Computed values

Task: estimate the r2SCAN meta-GGA result for Sr3Th3UN8 in R-3m.
Answer: electron mass (in the ab plane) 2.1 m_e and electron mass (along c) 1.9 m_e

Q: What does r2SCAN+U+rVV10 give for Ni5Te4O12Br2 in C2/c?
A: The electron mass (along b) is 5.7 m_e.